SrZrO3 (P4mm), at 9 GPa; GW (G₀W₀@PBE); computed direct gap E_g,dir: 5.341 eV
Ni₆Pt (C2/m, monoclinic), non-spin-polarized; LDA; mean atomic volume: 11 Å3/atom